Simulation summary

Formula  System  Method  Remark  Formation energy at the electrode Fermi level, referenced to dhcp La and hcp Ti [eV]
La_Ti in the TiN(001)/a-HfO2/TiN(001) stack with 5.2 excess O per nm²  1.2 Å from the electrode's outer plane at interface 1, at a site bonded to 5 N + 1 O, 8.6×10¹³ per cm²  LAK  one site in one model; includes a wider rearrangement of the stack; not checked against measurements  -0.06